AgAuZn2 (space group Fm-3m)
functional: r²SCAN
electrical resistivity due to phonon scattering at 300 K in the direction of highest conductivity, calculated with r²SCAN: 6.59 μΩ cm
resistivity anisotropy ρ_max/ρ_min (r2SCAN): 1.00
phonon-limited resistivity at 77 K from the Ziman formula (r2SCAN): 1.45 μΩ cm
phonon-limited (1/ρ)(dρ/dT) at T = 300 K from r2SCAN: 0.342 % per K
r2SCAN Drude scattering time τ at 300 K: 8.6 fs
plasma energy ħω_p (r2SCAN): 9.30 eV

ScHf2N3 (space group P-3m1, trigonal)
functional: r²SCAN
electrical resistivity due to phonon scattering at 300 K in the direction of highest conductivity, calculated with r²SCAN: 13.64 μΩ cm
resistivity anisotropy ρ_max/ρ_min (r2SCAN): 1.19
phonon-limited resistivity at 77 K from the Ziman formula (r2SCAN): 1.50 μΩ cm
phonon-limited (1/ρ)(dρ/dT) at T = 300 K from r2SCAN: 0.436 % per K
r2SCAN Drude scattering time τ at 300 K: 6.7 fs
plasma energy ħω_p (r2SCAN): 7.11 eV